Computed values

r2SCAN molecular dynamics gives the recoil ejection of Hf from the surface of (001)-oriented fluorinated monoclinic HfO2 with 7.6 bridging F per nm² (kick 25° from the outward normal at a random open azimuth to the Hf atom, which has 4 Hf-O and 2 Hf-F bonds to the surface and lies 1.13 Å below the highest atom, 1.06 nm² cell at 0 K, one trajectory after a recoil of 30.67 eV, the departing fragment being the kicked atoms with any ligands that hung on them, less any that have broken away) (remark: may be off, as the trajectory didn't conserve energy well) a kinetic energy associated with the fragment's normal velocity at 93.23 fs of 4.46 eV, a kinetic energy associated with the fragment's normal velocity at 114.64 fs of 6.30 eV, a kinetic energy associated with the fragment's normal velocity at 135.53 fs of 3.87 eV, a kinetic energy associated with the fragment's normal velocity at 160.53 fs of 3.23 eV, a kinetic energy associated with the fragment's normal velocity at 192.58 fs of 2.08 eV and a kinetic energy associated with the fragment's normal velocity at 231.05 fs of 0.84 eV.